DFT-PBEsol gives CdZn3Se2Te2 (11-20) in #160 (d_slab = 8.4 Å) an electron affinity of 3.82 eV.